{"formula": "ZrCoPt2", "case": "(100) film, about 8 Å thick ({110} on the underlying tetragonal axes), with Fe for the outermost Co", "xc": "DFT (PBEsol)", "computed VBM–CBM gap [eV]": 0.0}
{"formula": "Fe2SnBiO6", "sg": "#146", "case": "neutral antisite Bi on the Sn sublattice, supercell size: 40 atoms", "xc": "DFT (PBEsol)", "remark": "not the ground state", "near-Fermi-level density of states (DOS, window half-width ≈ 0.4 eV) [states/eV per atom]": 0.526, "electron spin polarization in an energy window around EF [%]": -79.72, "net μ_spin per cell [Bohr magnetons]": 36.9, "maximum atom-resolved spin moment [Bohr magnetons]": 3.701}